MoRu3Al2 (space group P4/mmm), Ge substituting for Al, 1 in 8 | r2SCAN meta-GGA | mean density of states in a window of roughly ±0.4 eV centred on EF: 0.541 states/eV per atom
HfZr2N (space group Immm), (010) surface, 4.4 Å film | DFT (PBEsol) | mean density of states in a window of roughly ±0.2 eV centred on EF: 0.625 states/eV per atom
HfZrTaSe6 (space group R3), sheet, 2 layers | rev-vdW-DF2 | mean density of states in a window of roughly ±0.2 eV centred on EF: 0.403 states/eV per atom
Sr2CdSb2 (space group Cmc21), (100) surface, 4.7 Å film | HISS | calculated smallest direct gap: 1.096 eV
Ba3Au3Ag2 (space group Cmcm, No. 63), (010) surface plane, 11.6 Å thick film | DFT-LDA | mean density of states in a window of roughly ±0.2 eV centred on EF: 0.435 states/eV per atom
Mg4Pt2PdAg (space group R-3m, No. 166), (11-20) surface plane, 6.7 Å thick film | HSE06 hybrid DFT | WF: 4.1 eV
WIr2Ga (space group P4/mmm, No. 123) | r2SCAN meta-GGA | E_form: -0.4 eV per atom
Nb4W5 (space group I4/mmm, No. 139) | r²SCAN+D3(BJ)-ATM | mean density of states in a window of roughly ±0.4 eV centred on EF: 0.612 states/eV per atom
HgAl2Ga2Sb4Te (space group Pm, No. 6) | SevenNet-l3i5 (machine-learned potential) | excess enthalpy over a mechanical mixture of R3m HgGa4Sb4Te and R3m HgAl4Sb4Te: 0.036 meV per atom
B4NP2As (space group Cm, No. 8), point defect Si_{B} (next to 3 As and 1 P), 1 of 16 replaced | DFT (PBEsol) | mean density of states in a window of roughly ±0.4 eV centred on EF: 0.123 states/eV per atom
pyrite-type RuO2, point defect As_{Ru}, 1 of 8 replaced | r²SCAN+SOC | mean density of states in a window of roughly ±0.4 eV centred on EF: 0.558 states/eV per atom
Sn2CdSeTe2 (space group C2) | DFT (PBEsol) | volume: 28 Å³ per atom
LaBi3 (space group I4/mmm, No. 139), (100) surface plane, 9.4 Å thick film | DFT-LDA | WF: 3.9 eV
YRhPdIn (space group F-43m, No. 216) | DFT-LDA (remark: doubtful: it includes the strain energy of another functional's geometry) | E_form: -0.8 eV per atom
TiRhCu2 (space group P4/mmm, No. 123), point defect Vac_{Cu}^×, supercell of 32 atoms | DFT (PBEsol) | mean density of states in a window of roughly ±0.4 eV centred on EF: 0.857 states/eV per atom
CaRhAl5 (space group P4/mmm, No. 123), point defect Pb_{Al} (12-fold site), 1 of 20 replaced | r2SCAN meta-GGA | lattice constant a: 4.315 Å | c-axis length: 6.932 Å | mean dopant–neighbour distance over the 12 closest atoms: 3.122 Å | ΔV_atom/V_atom: 1.833 %